Calculated properties

PBE predicts that the (210) surface plane of LaPtZn [Pnma] has a H adsorption energy (PBE) of -0.30 eV.